Tl2FeCl4 (space group P2_1, #4) was studied in HSE06 hybrid DFT, where its calculated Eg^dir equals 3.48 eV and its calculated band gap including spin-orbit coupling equals 3.33 eV.